DFT results

P4/nmm BiOBr(001) on F-43m BeTe(110), fit 2 was studied in r2SCAN+rVV10 with HSE06 band edges, where its valence band offset ΔEv (positive if lower in the substrate) equals -2.35 eV and its conduction band offset ΔEc (positive if lower in the substrate) equals -1.94 eV.

Ni(001) on AlF3(11−20) (rhombohedral trifluoride structure) was studied in r2SCAN+rVV10, where its equilibrium interface separation deq equals 2.09 angstrom.

Pnna GeAsSe(001) on Ia-3 In2O3(100) was studied in r2SCAN+rVV10 with HSE06 band edges, where its valence band offset ΔEv (positive if lower in the substrate) equals 0.965 eV and its conduction band offset ΔEc (positive if lower in the substrate) equals 0.639 eV.

Within DFT-r2SCAN, Cr2Mn3Ga [P-3m1] (no spin) is found to have a D_calc of 8.39 g cm⁻³, an atomization energy per atom of 3.02 eV/atom and a density of states at the Fermi energy of 0.429 per eV per atom.

a tetragonal BiOBr(001)/trigonal SnSe₂(0001) stack was studied in r2SCAN+rVV10 with HSE06 band edges, where its valence band offset ΔEv (positive if lower in the substrate) equals -1.35 eV and its conduction band offset ΔEc (positive if lower in the substrate) equals 0.178 eV.

Within r2SCAN+rVV10 with HSE06 band edges, rutile-type IrO₂(110) deposited on cubic BaS(100) (remark: this method failed a lab check: a barrier's change between two metals on one substrate) is found to have a φBn of 1.78 eV and a φBp of 1.28 eV.

a rhombohedral Ge₄As₂Te₇(0001)/rhombohedral Al₂O₃(0001) stack was studied in r2SCAN+rVV10 with HSE06 band edges, where its valence band offset ΔEv (positive if lower in the substrate) equals 2.12 eV.

Within r2SCAN+rVV10, hexagonal Ru(10-11)/wurtzite-kesterite Ag₂ZnSiS₄(010), coincidence cell 2 (remark: this method failed a lab check: work of separation) is found to have a W_sep of 1.83 J m⁻².

Within r2SCAN+rVV10 with HSE06 band edges, an orthorhombic RuSb₂(110)/cubic Ge(110) stack is found to have a valence band offset ΔEv (positive if lower in the substrate) of -0.724 eV and a conduction band offset ΔEc (positive if lower in the substrate) of -0.873 eV.

an α-CaF₂(111)/tetragonal Bi₂O₂Se(101) stack was studied in r2SCAN+rVV10 with HSE06 band edges, where its valence band offset ΔEv (positive if lower in the substrate) equals -5.07 eV and its conduction band offset ΔEc (positive if lower in the substrate) equals 3.47 eV.

hexagonal Cr₂AlC(10-10) deposited on rhombohedral NaScO₂(0001) was studied in r2SCAN+rVV10 with HSE06 band edges (remark: this method failed a lab check: a barrier's change between two metals on one substrate), where its φBn equals 3.80 eV and its φBp equals 1.99 eV.

Within r2SCAN+rVV10, orthorhombic Si₂CN₄(100)/cubic C(110) is found to have a closest atomic contact across the interface of 1.38 angstrom.

Cu₃Au(111) bonded to ZrO₂(100) (polar orthorhombic hafnia type) was studied in r2SCAN+rVV10 with HSE06 band edges, where its φBn equals 1.51 eV.

an orthorhombic OsP₂(101)/orthorhombic FeP₂(101) stack was studied in r2SCAN+rVV10 with HSE06 band edges, where its valence band offset ΔEv (positive if lower in the substrate) equals 0.459 eV and its conduction band offset ΔEc (positive if lower in the substrate) equals 0.221 eV.

an orthorhombic Al₄CO₄(110)/hexagonal MoTe₂(0001) stack was studied in r2SCAN+rVV10 with HSE06 band edges, where its valence band offset ΔEv (positive if lower in the substrate) equals -1.84 eV and its conduction band offset ΔEc (positive if lower in the substrate) equals 2.16 eV.

Within r2SCAN+rVV10 with HSE06 band edges, a tetragonal CdZnTe₂(100) [zincblende (110)]/monoclinic ZrSe₃(001) stack is found to have a valence band offset ΔEv (positive if lower in the substrate) of 0.558 eV and a conduction band offset ΔEc (positive if lower in the substrate) of 1.14 eV.

Within HSE06 with spin-orbit coupling where it matters, at 300 K, BeGeAs2 [I-42d] is found to have a m*_DOS,h (HSE06) of 0.40 m_0.

cubic TiRu(110)/cubic Bi₂Sn₂O₇(110) was studied in r2SCAN+rVV10, where its closest atomic contact across the interface equals 1.85 angstrom and its potential step due to the interface dipole equals 0.238 eV.

hexagonal V₂AlC(10-10) deposited on orthorhombic LaAsTe(101) was studied in r2SCAN+rVV10 with HSE06 band edges (remark: this method failed a lab check: a barrier's change between two metals on one substrate), where its φBn equals 0.158 eV and its φBp equals 0.297 eV.

Within DFT-r2SCAN, an a-Sc₂Zr₂O₇ gate dielectric on 4H-SiC (remark: a learned potential made the glass) is found to have an insulator mass density ρ of 4.50 g cm⁻³ and an electronic dielectric constant of the gate insulator of 4.32.

a trigonal Te(10-10)/monoclinic As₂S₃(010) stack was studied in r2SCAN+rVV10 with HSE06 band edges, where its valence band offset ΔEv (positive if lower in the substrate) equals 1.62 eV and its conduction band offset ΔEc (positive if lower in the substrate) equals -0.673 eV.

Within r2SCAN+rVV10, P63/mmc CuAlO2(10-10) on Fm-3m NaBr(100) is found to have a W_sep of 0.311 J m⁻², a closest atomic contact across the interface of 2.77 angstrom and a potential step due to the interface dipole of 0.432 eV.

CuZn(110) bonded to TaN(10−11) (ε-TaN type) was studied in r2SCAN+rVV10, where its W_sep equals 2.44 J m⁻², its work of adhesion (capped at twice the metal surface energy) equals 2.44 J m⁻², its angle of contact equals 59.4 degrees and its equilibrium interface separation deq equals 1.67 angstrom.

GaP was studied in HSE06 with spin-orbit coupling where it matters, over all directions, where its average electron effective mass equals 0.35 m_0. In the lab, it shows an electron mass of 0.254 m_e.

Within r2SCAN+rVV10, InSe(0001) (P6₃/mmc)/rhombohedral Al₂O₃(0001) is found to have a W_sep of 0.371 J m⁻², a closest atomic contact across the interface of 2.79 angstrom and a potential step due to the interface dipole of -0.295 eV.

Fm-3m K2Pt(110) on R-3c Al2O3(01-12), fit 3 was studied in r2SCAN+rVV10, where its W_sep equals 0.716 J m⁻², its closest atomic contact across the interface equals 2.54 angstrom and its potential step due to the interface dipole equals -1.60 eV.

TiAl3-type NbGa₃(101) deposited on tetragonal CdSnAs₂(110) was studied in r2SCAN+rVV10 with HSE06 band edges (remark: this method failed a lab check: a barrier's change between two metals on one substrate), where its φBn equals -0.385 eV and its φBp equals 0.576 eV.

Within DFT-r2SCAN, TiAl₂ [I4₁/amd] is found to have a magnetic moment of 0.0 Bohr magnetons per atom.

monolayer WSe₂ stacked on monolayer HfSe₂ was studied in r2SCAN+rVV10 with HSE06 band edges (remark: this method failed a lab check: barrier for holes), where its valence band offset ΔEv (positive if lower in the top layer) equals -0.633 eV.

Within r2SCAN+rVV10, Fm-3m TaC(100) on Pm-3m CoGa(110) is found to have a W_sep of 2.11 J m⁻², a closest atomic contact across the interface of 1.88 angstrom and a contact potential difference V_CPD of -1.29 eV.

Within r2SCAN+rVV10, MgCu2-type YPt₂(110)/cubic ZnS(110) is found to have a closest atomic contact across the interface of 2.31 angstrom and a potential step due to the interface dipole of -0.401 eV.

cubic TiN(100)/hexagonal AuSn(10-11) was studied in r2SCAN+rVV10, where its W_sep equals 1.16 J m⁻², its closest atomic contact across the interface equals 2.39 angstrom and its contact potential difference V_CPD equals -1.79 eV.